Simulation summary

[r2SCAN] NaTlS₂O₇ (P1̄): nearest neighbours (S–O) = 1.44 Å, nearest neighbours (Na–O) = 2.30 Å, nearest neighbours (Tl–O) = 2.79 Å
[r2SCAN] Cu₃MnCr₈Se₁₆ (R3m): nearest neighbours (Cu–Se) = 2.38 Å, nearest neighbours (Mn–Se) = 2.45 Å, nearest neighbours (Cr–Se) = 2.51 Å
[r2SCAN] Sc₂MnAl (P4/mmm): nearest neighbours (Sc–Mn) = 2.91 Å, nearest neighbours (Sc–Al) = 2.95 Å
[r2SCAN] ZnTiAs2O6 (Cm): nearest neighbours (As–O) = 1.80 Å, nearest neighbours (Ti–O) = 1.85 Å, nearest neighbours (Zn–O) = 1.92 Å
[r2SCAN] Sc2Mg3Zr2 (Cmmm): nearest neighbours (Mg–Mg) = 3.13 Å, nearest neighbours (Sc–Zr) = 3.15 Å
[r2SCAN] V3MoRu2 (Cmmm): nearest neighbours (V–Mo) = 2.58 Å, nearest neighbours (V–Ru) = 2.59 Å
[r2SCAN] Ti₂NbPt₉ (P4/mmm): nearest neighbours (Ti–Pt) = 2.76 Å, nearest neighbours (Nb–Pt) = 2.78 Å, nearest neighbours (Pt–Pt) = 2.78 Å
[r2SCAN] TaNiPd₂ (Pmmn): nearest neighbours (Ta–Ni) = 2.64 Å, nearest neighbours (Ta–Pd) = 2.66 Å
[r²SCAN+rVV10] C₁₂H₁₄CuO₇P₂ (C2/c): nearest neighbours (H–O) = 0.99 Å, nearest neighbours (H–C) = 1.08 Å, nearest neighbours (C–C) = 1.39 Å, nearest neighbours (P–O) = 1.52 Å, nearest neighbours (Cu–O) = 1.91 Å
[r2SCAN] Pt₃GaSi₂ (P2₁/m): nearest neighbours (Pt–Si) = 2.39 Å, nearest neighbours (Pt–Ga) = 2.51 Å
[r²SCAN+U] KFe(SO5)(SO4) (P21/m): nearest neighbours (O–O) = 1.44 Å, nearest neighbours (S–O) = 1.44 Å, nearest neighbours (Fe–O) = 1.90 Å, nearest neighbours (K–O) = 2.66 Å
[r2SCAN] Na2SrPuS4 (P2/m): nearest neighbours (Pu–S) = 2.67 Å, nearest neighbours (Na–S) = 2.86 Å, nearest neighbours (Sr–S) = 2.93 Å
[r2SCAN] Cu₂Ag₇ (I4/mmm): nearest neighbours (Cu–Ag) = 2.68 Å, nearest neighbours (Ag–Ag) = 2.90 Å
[r2SCAN] IrPtP (F-43m): nearest neighbours (Ir–P) = 2.43 Å, nearest neighbours (Pt–P) = 2.43 Å
[r²SCAN+U] Cu₂MnTi₃(PO₄)₆ (P1): nearest neighbours (P–O) = 1.49 Å, nearest neighbours (Ti–O) = 1.86 Å, nearest neighbours (Mn–O) = 1.89 Å, nearest neighbours (Cu–O) = 2.03 Å
[r2SCAN] Sr₂In₂Ga (C2/m): nearest neighbours (In–Ga) = 2.83 Å, nearest neighbours (Sr–In) = 3.39 Å
[r2SCAN] PtSi (P6₃/mmc): nearest neighbours (Pt–Si) = 2.52 Å
[r2SCAN] Li2Ti2CoIrSi2 (P-4m2): nearest neighbours (Li–Ti) = 2.48 Å, nearest neighbours (Ti–Co) = 2.48 Å, nearest neighbours (Li–Si) = 2.50 Å, nearest neighbours (Ir–Si) = 2.55 Å
[r2SCAN] ZnTeO3 (P21/c): nearest neighbours (Te–O) = 1.87 Å, nearest neighbours (Zn–O) = 1.97 Å
[r2SCAN] NbTeO₅ (P1): nearest neighbours (Nb–O) = 1.79 Å, nearest neighbours (Te–O) = 1.88 Å
[r²SCAN+rVV10] Cs₂PaSe₃ (Cmcm): nearest neighbours (Pa–Se) = 2.65 Å, nearest neighbours (Cs–Se) = 3.59 Å
[r²SCAN+U] ordered Ba₀.₅Ca₀.₅CoF₄ (P1̄): nearest neighbours (Co–F) = 1.96 Å, nearest neighbours (Ca–F) = 2.29 Å, nearest neighbours (Ba–F) = 2.55 Å
[r²SCAN+rVV10] C₁₈H₁₃Cl₂NO₃ (P1̄): nearest neighbours (C–H) = 1.08 Å, nearest neighbours (C–O) = 1.22 Å, nearest neighbours (C–N) = 1.30 Å, nearest neighbours (C–C) = 1.37 Å, nearest neighbours (C–Cl) = 1.73 Å
[r²SCAN+U] Li₃Cu₂FeO₆ (C2/m): nearest neighbours (Cu–O) = 1.98 Å, nearest neighbours (Fe–O) = 2.02 Å, nearest neighbours (Li–O) = 2.05 Å
[r²SCAN+rVV10] LiRhI₄ (C2/m): nearest neighbours (Rh–I) = 2.69 Å, nearest neighbours (Li–I) = 2.88 Å
[r2SCAN] NaLaNiH6 (P3m1): nearest neighbours (Ni–H) = 1.65 Å, nearest neighbours (Na–H) = 2.41 Å, nearest neighbours (La–H) = 2.47 Å
[r2SCAN] LaRh2SnGe (P4/nmm): nearest neighbours (Rh–Ge) = 2.44 Å, nearest neighbours (Rh–Sn) = 2.69 Å, nearest neighbours (La–Rh) = 3.29 Å
[r2SCAN] CaPd4Si2 (P42/mnm): nearest neighbours (Pd–Si) = 2.45 Å, nearest neighbours (Ca–Si) = 3.00 Å
[r²SCAN+rVV10] RbLiPbI₄ (P2₁/m): nearest neighbours (Li–I) = 2.66 Å, nearest neighbours (Pb–I) = 3.17 Å, nearest neighbours (Rb–I) = 3.50 Å
[r²SCAN+rVV10] PbLu₂Te₄ (P2/m): nearest neighbours (Lu–Te) = 2.97 Å, nearest neighbours (Pb–Te) = 3.18 Å
[r²SCAN+U] CaMnCmTiO₆ (Pc): nearest neighbours (Mn–O) = 1.90 Å, nearest neighbours (Ti–O) = 1.93 Å, nearest neighbours (Cm–O) = 2.34 Å, nearest neighbours (Ca–O) = 2.35 Å
[r2SCAN] Mg₂NiAs₂ (P6₃/mmc): nearest neighbours (Ni–As) = 2.36 Å, nearest neighbours (Mg–As) = 2.68 Å